Computed values

## Cl at the Σ19 (331)[1-10] symmetric-tilt GB of fcc Cu, taking the place of copper atoms, 3.59 solute atoms per square nanometre
r2SCAN + Landauer transport results
remark: this method missed its lab check on pure metals' clean boundaries; the solute changed the boundary's structure; may not be converged
ΔγGB (specific resistance change from the clean GB): 0.31 fΩ m²
specific resistance (resistance × area): 0.564 fΩ m²
mean reflection coefficient for electrons: 39.5 %
area-normalized Landauer conductance: 0.7002 ×10¹⁵ S/m²

## Mg at the symmetric (11-22)[1-100] tilt GB in Ru (hcp), taking the place of ruthenium atoms, 4.23 solute atoms per square nanometre
r2SCAN + Landauer transport results
remark: this method missed its lab check on pure metals' clean boundaries; may not be converged
ΔγGB (specific resistance change from the clean GB): 0.253 fΩ m²
specific resistance (resistance × area): 0.645 fΩ m²
mean reflection coefficient for electrons: 52.0 %
area-normalized Landauer conductance: 0.8065 ×10¹⁵ S/m²

## Ag at the Σ3 (111)[1-10] symmetric tilt grain boundary in bcc W, substituting for W, 5.75 solute atoms per nm²
r2SCAN + Landauer transport results
remark: this method missed its lab check on pure metals' clean boundaries; may not be converged
ΔγGB (specific resistance change from the clean GB): 0.38 fΩ m²
specific resistance (resistance × area): 1.85 fΩ m²
mean reflection coefficient for electrons: 61.0 %
area-normalized Landauer conductance: 0.3293 ×10¹⁵ S/m²

## F at the Σ9 (221)[1-10] symmetric tilt grain boundary in fcc Ir, substituting for Ir, 2.25 solute atoms per nm²
r2SCAN + Landauer transport results
remark: this method missed its lab check on pure metals' clean boundaries; may not be converged
ΔγGB (specific resistance change from the clean GB): 0.031 fΩ m²
specific resistance (resistance × area): 0.665 fΩ m²
mean reflection coefficient for electrons: 56.6 %
area-normalized Landauer conductance: 0.8509 ×10¹⁵ S/m²

## Mo substituting for Si at the (011) twin boundary in MnP-type NiSi, 1.51 solute atoms per nm²
r2SCAN + Landauer transport results
remark: this method missed its lab check on pure metals' clean boundaries; the solute hardly binds there; the solute's site lies off the boundary plane; the solute changed the boundary's structure; may not be converged
ΔγGB (specific resistance change from the clean GB): 0.11 fΩ m²
specific resistance (resistance × area): 1.95 fΩ m²
mean reflection coefficient for electrons: 52.4 %
area-normalized Landauer conductance: 0.2683 ×10¹⁵ S/m²

## Ag at the Σ = 5 (310)[001] symmetric tilt grain boundary in bcc Mo, taking the place of molybdenum atoms, 6.37 solute atoms per square nanometre
LAK + Landauer transport results
remark: the same calculation in r2SCAN missed its lab check on pure metals' clean boundaries; may not be converged
ΔγGB (specific resistance change from the clean GB): 0.882 fΩ m²
specific resistance (resistance × area): 1.59 fΩ m²
mean reflection coefficient for electrons: 65.2 %
area-normalized Landauer conductance: 0.4116 ×10¹⁵ S/m²

## substitutional Mo on the Al site of the Σ9(221)[1-10] symmetric tilt grain boundary in CsCl-type NiAl, solute coverage 4.06 atoms/nm²
r2SCAN + Landauer transport results
remark: this method missed its lab check on pure metals' clean boundaries; a lower structure may exist; may not be converged
ΔγGB (specific resistance change from the clean GB): 0.54 fΩ m²
specific resistance (resistance × area): 1.65 fΩ m²
mean reflection coefficient for electrons: 63.6 %
area-normalized Landauer conductance: 0.3856 ×10¹⁵ S/m²

## substitutional Ni on the Al site of the Σ9(221)[1-10] symmetric tilt grain boundary in CsCl-type RuAl, solute coverage 1.25 atoms/nm²
PBEsol + Landauer transport results
remark: the same calculation in r2SCAN missed its lab check on pure metals' clean boundaries; may not be converged
ΔγGB (specific resistance change from the clean GB): 0.124 fΩ m²
specific resistance (resistance × area): 0.943 fΩ m²
mean reflection coefficient for electrons: 56.5 %
area-normalized Landauer conductance: 0.5991 ×10¹⁵ S/m²

## Mo substituting for Al at the (211) twin boundary in θ-CuAl2, 1.36 solute atoms per nm²
PBEsol + Landauer transport results
remark: the same calculation in r2SCAN missed its lab check on pure metals' clean boundaries; may include another fault beside the boundary; may not be converged
ΔγGB (specific resistance change from the clean GB): 0.108 fΩ m²
specific resistance (resistance × area): 0.975 fΩ m²
mean reflection coefficient for electrons: 49.1 %
area-normalized Landauer conductance: 0.5032 ×10¹⁵ S/m²

## carbon at a coherent Σ3 (111)[1-10] twin boundary in face-centered cubic rhodium, interstitial, 3.2 solute atoms/nm²
LAK + Landauer transport results
remark: the same calculation in r2SCAN missed its lab check on pure metals' clean boundaries; the solute hardly binds there; the solute's site lies off the boundary plane; may not be converged
ΔγGB (specific resistance change from the clean GB): 0.090 fΩ m²
specific resistance (resistance × area): 0.157 fΩ m²
mean reflection coefficient for electrons: 26.0 %
area-normalized Landauer conductance: 1.653 ×10¹⁵ S/m²

## Co on the Sc site at the Σ11 (113)[1-10] symmetric tilt GB in L1_2 Al3Sc, solute coverage 0.9 atoms/nm²
PBEsol + Landauer transport results
remark: the same calculation in r2SCAN missed its lab check on pure metals' clean boundaries; the functionals differ widely on the added resistance; what a magnetic solute adds depends strongly on the functional; the functionals differ on the solute's moment; may not be converged; its magnetic state is unsure
ΔγGB (specific resistance change from the clean GB): 0 fΩ m²
specific resistance (resistance × area): 1.71 fΩ m²
mean reflection coefficient for electrons: 49.6 %
area-normalized Landauer conductance: 0.2899 ×10¹⁵ S/m²

## Ti at the Σ5 (210)[001] symmetric tilt grain boundary in fcc Al, taking the place of aluminum atoms, 5.61 solute atoms per square nanometre
PBEsol + Landauer transport results
remark: the same calculation in r2SCAN missed its lab check on pure metals' clean boundaries; the solute changed the boundary's structure; may not be converged
ΔγGB (specific resistance change from the clean GB): 0.552 fΩ m²
specific resistance (resistance × area): 0.938 fΩ m²
mean reflection coefficient for electrons: 58.4 %
area-normalized Landauer conductance: 0.6225 ×10¹⁵ S/m²